## bare AlN(10-10) slab, etch step *NH + HBr(g) → Br (on 1 Al) + *NH-H (HBr splitting its H-Br bond; once the site has reacted with 1 HBr), 0.93 nm² cell
transition-state theory on r²SCAN+rVV10 results
remark: not checked against measurements
log10 of the rate constant of crossing the barrier in s⁻¹ (from the adsorbed state, 25 °C): 7.2
log10 of the rate constant of crossing the barrier in s⁻¹ (from the adsorbed state, 250 °C): 9.4
log10 of the rate constant of crossing the barrier in s⁻¹ (from the adsorbed state, 600 °C): 10.6

## hydroxylated ZrO2 (monoclinic) (-111), 4.5 bridging OH/nm^2, reaction O-H* + (O)2Zr(NMe2)2* → (O)3Zr(NMe2)* + HNMe2 (later ligand exchange; following O-H* + Zr(NMe2)4 → O-Zr(NMe2)3* + HNMe2 and then O-H* + O-Zr(NMe2)3* → (O)2Zr(NMe2)2* + HNMe2; the grafted Zr is bonded to four O of the surface), 1.33 nm² cell
transition-state theory on HSE06-D3(BJ)//r²SCAN+rVV10 results
remark: r2SCAN+rVV10 missed its lab check on barriers; may be largely strain; the products lie above the transition state
log10 of the rate constant of crossing the barrier in s⁻¹ (from an intermediate, 100 °C): 4.4
log10 of the rate constant of crossing the barrier in s⁻¹ (from an intermediate, 200 °C): 6.1
log10 of the rate constant of crossing the barrier in s⁻¹ (from an intermediate, 300 °C): 7.2
log10 of the rate constant of crossing the barrier in s⁻¹ (from an intermediate, 400 °C): 8.0

## hydroxylated α-Al2O3(0001), with 15.3 bridging OH per nm², reaction O-AlMe2* → O-Al(CH2)* + CH4 (hydrogen transfer between ligands; following O-H* + AlMe3 → O-AlMe2* + CH4; the grafted Al is bonded to one O and one OH of the surface), 1.37 nm² cell
transition-state theory on ωB97M-V//r²SCAN+rVV10 results
remark: not checked against measurements; a lower path may exist
log10 of the rate constant of crossing the barrier in s⁻¹ (100 °C): -27.3
log10 of the rate constant of crossing the barrier in s⁻¹ (200 °C): -18.8
log10 of the rate constant of crossing the barrier in s⁻¹ (300 °C): -13.3
log10 of the rate constant of crossing the barrier in s⁻¹ (400 °C): -9.4

## otherwise bare Si(001)-(2×1) strained −3.0% in plane, reaction SiH2Cl* → SiH2* + Cl* (decomposition of an adsorbed fragment; the group's Cl moves to a surface Si atom that is three or more bonds from its site, and its Si atom bonds to a surface Si atom that is two bonds from its site) at the two atoms of one dimer (Si-SiH2Cl and Si-Cl), 2.22 nm² cell
transition-state theory on r²SCAN+rVV10 results
remark: this method missed its lab check on barriers; a state with two lone dangling bonds may have a lower, spin-polarized form
log10 of the rate constant of crossing the barrier in s⁻¹ (400 °C): 8.1
log10 of the rate constant of crossing the barrier in s⁻¹ (600 °C): 8.9
log10 of the rate constant of crossing the barrier in s⁻¹ (800 °C): 9.4
log10 of the rate constant of crossing the barrier in s⁻¹ (1000 °C): 9.8

## rutile SnO2(110), hydroxylated with 4.7 terminal OH/nm² and 4.7 bridging OH/nm², reaction O-H* + MoO2Cl2 → O-MoO2Cl* + HCl (first ligand exchange), 1.29 nm² cell
transition-state theory on r²SCAN+rVV10 results
remark: this method missed its lab check on barriers; sensitive to the slab's thickness
log10 of the rate constant of crossing the barrier in s⁻¹ (from the adsorbed state, 400 °C): 8.8

## otherwise adsorbate-free GaAs(110) surface, reaction H* + H* → H2(g) (recombinative desorption) at two bonded surface atoms (Ga-H and As-H), 1.35 nm² cell
transition-state theory on ωB97M-V//r²SCAN+rVV10 results
remark: r2SCAN+rVV10 missed its lab check on barriers; a higher saddle may lie on the way
log10 of the rate constant of crossing the barrier in s⁻¹ (400 °C): 1.3
log10 of the rate constant of crossing the barrier in s⁻¹ (550 °C): 3.5
log10 of the rate constant of crossing the barrier in s⁻¹ (700 °C): 5.0

## hydrogen-covered Si(001)-(2×1) surface, apart from the reaction site, with one gallium atom in the nearest equivalent top-layer site that has no bond to the reaction site, reaction Cl* + H* → HCl(g) (recombinative desorption) at the two atoms of one dimer (Si-Cl and Si-H), no H on Ga, 2.36 nm² cell
transition-state theory on r²SCAN+rVV10 results
remark: this method missed its lab check on barriers; the products lie above the transition state; the saddle may be that of another motion
log10 of the rate constant of crossing the barrier in s⁻¹ (400 °C): -6.1
log10 of the rate constant of crossing the barrier in s⁻¹ (600 °C): -1.3
log10 of the rate constant of crossing the barrier in s⁻¹ (800 °C): 1.8
log10 of the rate constant of crossing the barrier in s⁻¹ (1000 °C): 3.9

## otherwise clean Si(001)-2×1 with one Ge atom in the nearest like top site not bonded to the site, reaction PH2* → PH* + H* (decomposition of an adsorbed fragment; the group's H moves to a surface Si atom that is two bonds from its site, and its P atom bonds to a surface Ge atom that is two bonds from its site) at the two atoms of one dimer (Si-PH2 and Si-H), 2.36 nm² cell
transition-state theory on r²SCAN+rVV10 results
remark: this method missed its lab check on barriers; a bare dimer is flat rather than buckled in some state; a spin crossing wasn't calculated
log10 of the rate constant of crossing the barrier in s⁻¹ (400 °C): 6.8
log10 of the rate constant of crossing the barrier in s⁻¹ (600 °C): 8.1
log10 of the rate constant of crossing the barrier in s⁻¹ (800 °C): 9.0
log10 of the rate constant of crossing the barrier in s⁻¹ (1000 °C): 9.6